First-principles data

Calculations on the reaction Mo(PhEt)2 → C16H19Mo* + H* (by C-H scission; Mo(PhEt)2 = bis(ethylbenzene)molybdenum) at a full inhibitor layer of butanethiol (bound by BuSH → C4H9* + S* + ½ H2; 2.7 per nm²) on clean (110) facet of W (supercell area of 1.48 nm²) with r2SCAN+rVV10 (remark: an unconfirmed saddle; the inhibitors move aside, over an unknown barrier) yield a Bader partial charge on the reacting W atom in the transition-state structure of 0.36 e, a Bader partial charge on the reacting C atom in the transition-state structure of -0.24 e and a Bader partial charge on the reacting H atom in the transition-state structure of -0.16 e.